DFT results

[the study of adsorption in HSE06 (starting from r²SCAN+rVV10's structures)] (001) HfSe2Br2 surface in C2/m, #12: adsorption energy E_ads of H at the HSE06 level = 1.06 eV
[the study of adsorption in HSE06 (starting from r²SCAN's structures)] (100) CuZr2S4 surface in Fd-3m, #227 (remark: on one of two sides that nearly tie): adsorption energy E_ads of H at the HSE06 level = 0.44 eV
[the study of adsorption in HSE06 (starting from r²SCAN's structures)] (10-10) Hf3Ta2Ge3 surface in P63/mcm, #193: adsorption energy E_ads of H at the HSE06 level = -1.361 eV
[the study of adsorption in HSE06 (starting from r²SCAN's structures)] (010) HfTi5N5 surface in C2/m, #12: adsorption energy E_ads of H at the HSE06 level = -0.61 eV, E_ads of OH (HSE06) = -1.35 eV, HSE06 adsorption energy difference E_ads(H) − E_ads(OH) = 0.74 eV
[the study of adsorption in HSE06 (starting from r²SCAN's structures)] (10-1) Zr5TaC6 surface in C2/m, #12: adsorption energy E_ads of H at the HSE06 level = -0.48 eV, E_ads of OH (HSE06) = -0.049 eV, HSE06 adsorption energy difference E_ads(H) − E_ads(OH) = -0.43 eV
[the study of adsorption in HSE06 (starting from r²SCAN's structures)] (11-1) HgCdO2 surface in C2/m, #12 (remark: at this coverage): adsorption energy E_ads of H at the HSE06 level = -0.17 eV
[the study of adsorption in HSE06 (starting from r²SCAN's structures)] (101) TaNiSi surface in Pnma, #62: adsorption energy E_ads of H at the HSE06 level = -1.076 eV
[the study of adsorption in HSE06 (starting from r²SCAN's structures)] (130) Ti3IrN surface in Cmcm, #63: adsorption energy E_ads of H at the HSE06 level = -1.125 eV
[the study of adsorption in HSE06 (starting from r²SCAN's structures)] (001) Mg4Zr surface in I4/mmm, #139: adsorption energy E_ads of H at the HSE06 level = 0.20 eV, adsorption energy E_ads of S at the HSE06 level = -2.43 eV, difference in adsorption energies (H minus S) at the HSE06 level = 2.63 eV
[the study of adsorption in HSE06 (starting from r²SCAN's structures)] (001) Cd2GeSe4 surface in I-4, #82, slab: large: adsorption energy E_ads of H at the HSE06 level = 0.71 eV
[the study of adsorption in HSE06 (starting from r²SCAN's structures)] (150) LaYPd4 surface in Cmcm, #63: adsorption energy E_ads of H at the HSE06 level = -0.878 eV, E_ads of CO (HSE06) = -1.48 eV, HSE06 adsorption energy difference E_ads(H) − E_ads(CO) = 0.61 eV
[the study of adsorption in HSE06 (starting from r²SCAN's structures)] (0001) Pt3Cu2 surface in R-3m, #166: adsorption energy E_ads of H at the HSE06 level = -0.40 eV, E_ads of CO (HSE06) = -1.233 eV, HSE06 adsorption energy difference E_ads(H) − E_ads(CO) = 0.84 eV
[the study of adsorption in HSE06 (starting from r²SCAN's structures)] (001) HfTi4N4 surface in I4/m, #87: adsorption energy E_ads of H at the HSE06 level = -0.485 eV
[the study of adsorption in HSE06 (starting from r²SCAN's structures)] (001) tetragonal Mo2B surface in I4/mcm, #140: adsorption energy E_ads of H at the HSE06 level = -1.08 eV, adsorption energy E_ads of N at the HSE06 level = -2.26 eV, difference in adsorption energies (H minus N) at the HSE06 level = 1.19 eV
[the study of adsorption in HSE06 (starting from r²SCAN's structures)] (011) Zr2SiAs3 surface in Pmn21, #31 (remark: on one of two sides that nearly tie): adsorption energy E_ads of H at the HSE06 level = -0.67 eV
[the study of adsorption in HSE06 (starting from r²SCAN+rVV10's structures)] (001) CuIn2AsTe2 surface in I-4m2, #119: adsorption energy E_ads of H at the HSE06 level = 1.40 eV
[the study of adsorption in HSE06 (starting from r²SCAN+rVV10's structures)] US2O9 in P-1, (110) surface: adsorption energy E_ads of H at the HSE06 level = -0.24 eV
[the study of adsorption in HSE06 (starting from r²SCAN's structures)] (010) NbTe3 surface in Cmcm, #63: adsorption energy E_ads of H at the HSE06 level = 0.36 eV
[the study of adsorption in HSE06 (starting from r²SCAN's structures)] (010) DyMg2Ru surface in Pnma, #62: adsorption energy E_ads of H at the HSE06 level = -0.91 eV, adsorption energy E_ads of N at the HSE06 level = -0.81 eV, difference in adsorption energies (H minus N) at the HSE06 level = -0.096 eV
[the study of adsorption in HSE06 (starting from r²SCAN's structures)] Ti3Nb2C4 in C2/m, (31-2) surface: adsorption energy E_ads of H at the HSE06 level = -1.00 eV, adsorption energy E_ads of Cl at the HSE06 level = -2.27 eV, difference in adsorption energies (H minus Cl) at the HSE06 level = 1.27 eV
[the study of adsorption in HSE06 (starting from r²SCAN+rVV10's structures)] (0001) Sn2Te3 surface in R-3m, #166: adsorption energy E_ads of H at the HSE06 level = 0.68 eV
[the study of adsorption in HSE06 (starting from r²SCAN's structures)] AuSb2As in P4mm, (001) surface (remark: on one of two sides that nearly tie): adsorption energy E_ads of H at the HSE06 level = 0.48 eV
[the study of adsorption in HSE06 (starting from r²SCAN's structures)] AgAu7 in Fm-3m, (111) surface: adsorption energy E_ads of H at the HSE06 level = 0.138 eV, E_ads of CO (HSE06) = -0.14 eV, HSE06 adsorption energy difference E_ads(H) − E_ads(CO) = 0.28 eV
[the study of adsorption in HSE06 (starting from r²SCAN's structures)] (112) Er3Rh7P4 surface in C2/m, #12: adsorption energy E_ads of H at the HSE06 level = -1.13 eV, E_ads of CO (HSE06) = -2.158 eV, HSE06 adsorption energy difference E_ads(H) − E_ads(CO) = 1.02 eV
[the study of adsorption in HSE06 (starting from r²SCAN's structures)] (10-14) SmPtAs surface in P63/mmc, #194: adsorption energy E_ads of H at the HSE06 level = -0.95 eV, adsorption energy E_ads of S at the HSE06 level = -1.955 eV, difference in adsorption energies (H minus S) at the HSE06 level = 1.00 eV
[the study of adsorption in HSE06 (starting from r²SCAN's structures)] (111) NiRhAs surface in P4/nmm, #129: adsorption energy E_ads of H at the HSE06 level = -0.83 eV, E_ads of CO (HSE06) = -1.878 eV, HSE06 adsorption energy difference E_ads(H) − E_ads(CO) = 1.05 eV
[the study of adsorption in HSE06 (starting from r²SCAN's structures)] (001) HfSb surface in Cmcm, #63: adsorption energy E_ads of H at the HSE06 level = -0.844 eV
[the study of adsorption in HSE06 (starting from r²SCAN+rVV10's structures)] MgGeAs2 in I-42d, (110) surface: adsorption energy E_ads of H at the HSE06 level = 0.09 eV
[the study of adsorption in HSE06 (starting from r²SCAN's structures)] K6Zn4O6(O2) in P-1, #2, (110) surface plane, slab: large: adsorption energy E_ads of H at the HSE06 level = -1.67 eV
[the study of adsorption in HSE06 (starting from r²SCAN's structures)] (110) Ta2NbIr surface in Fm-3m, #225: adsorption energy E_ads of H at the HSE06 level = -1.04 eV, E_ads of CH3 (HSE06) = -0.20 eV, HSE06 adsorption energy difference E_ads(H) − E_ads(CH3) = -0.85 eV
[the study of adsorption in HSE06 (starting from r²SCAN's structures)] (111) Hf2Zn3Al surface in Pmm2, #25 (remark: on one of two sides that nearly tie): adsorption energy E_ads of H at the HSE06 level = -0.69 eV
[the study of adsorption in HSE06 (starting from r²SCAN+rVV10's structures)] (001) anti-Ruddlesden-Popper Sr4Sb2O surface in I4/mmm, #139 (remark: at this coverage): adsorption energy E_ads of H at the HSE06 level = 1.27 eV